Calculated properties

TlSnCl<sub>3</sub> (P-1) / rVV10 / lattice constant a 4.238 Å / lattice constant b 8.366 Å / lattice constant c 8.655 Å
Y<sub>2</sub>Rh<sub>3</sub>GaGe<sub>4</sub> (P-4m2) / DFT-PBEsol / density of states within about 0.4 eV of the Fermi level 0.475 states/eV per atom
Ag<sub>2</sub>In<sub>2</sub>Sn (P4/mbm), (101)-oriented surface, 7.6 Å slab / DFT-HSE06 (remark: doubtful: it includes the strain energy of another functional's geometry) / surface energy 0.42 J/m2
ScSb (P6<sub>3</sub>/mmc), neutral Sb vacancy defect (site 1 of 2), 32-atom supercell / DFT-r2SCAN / mean outward shift of the defect site's first shell of neighbours 0.018 Å / largest shift of a host atom 0.035 Å
ordered LaZn<sub>2</sub>Ga<sub>0.5</sub>Al<sub>1.5</sub> (P-4m2) / DFT-PBEsol / density of states within about 0.4 eV of the Fermi level 0.310 states/eV per atom
CaMgIn (P31m), neutral Mg on the Ca site, 27-atom supercell / BLYP / density of states within about 0.4 eV of the Fermi level 0.579 states/eV per atom
Y<sub>4</sub>CSn<sub>2</sub> (I4/mmm) / DFT-r2SCAN / lattice constant a 4.790 Å / lattice constant c 15.94 Å / density 5.495 g/cm³ / mean distance to the nearest neighbour 2.664 Å / shortest distance between two atoms 2.395 Å
Zr<sub>3</sub>Ni<sub>4</sub>Sb<sub>2</sub>As<sub>2</sub> (Fmm2), neutral As on the Ni site, vs. pure elements, 33 atoms/cell / PET-OMat-S (machine-learned potential) / defect formation energy 1.37 eV
Sc2ZrCoCu2Al3 (Amm2), (010) surface, 22.6 Å film / DFT-r2SCAN / surface energy 1.62 J/m2
Sr<sub>2</sub>P<sub>2</sub>O<sub>7</sub> (C2/m), (110)-oriented surface, 5.7 Å slab / HSE12s / electron affinity 1.25 eV
ordered PbS<sub>0.25</sub>Se<sub>0.5</sub>Te<sub>0.25</sub> (P4/mmm), (110)-oriented surface, 6.2 Å slab / HISS+SOC / computed band gap 1.31 eV
Hf2Ge (I4/mcm), Ru substituting for Hf, 1 in 16 / r2SCAN+SOC / density of states within about 0.4 eV of the Fermi level 0.466 states/eV per atom
Pb5SnS3Se3 (P3m1), Sb substituting for S (site 1 of 3), 1 in 9 / r2SCAN+rVV10 (remark: doubtful) / net spin moment of the cell 0.500 μB / largest spin moment on one atom 0.100 μB
PbSnSTe (P1), Te-site Bi (next to 2 Pb and 4 Sn), 1 in every 8 substituted / DFT-HSE06 (remark: doubtful: the cells may differ in a second way, such as a distortion that only some of them made, so their differences needn't come from the stated change) / computed widest gap near the Fermi level 0.375 eV / computed gap between filled and empty levels 0.000 eV
Nb<sub>4</sub>VC<sub>5</sub>, thin film exposing the (110) face, approx. thickness: 9 Å, orientation: {321} (parent cubic basis), substitution: Cr for outermost Nb / TM / density of states within about 0.2 eV of the Fermi level 0.465 states/eV per atom / spin polarisation near the Fermi level 0.20 % / largest spin moment on one atom 1.146 μB
Mo<sub>2</sub>O<sub>3</sub>, thin film exposing the (10-11) face, thickness ~10 Å, S replacing the outermost O atoms / DFT-r2SCAN / computed band gap 0.00 eV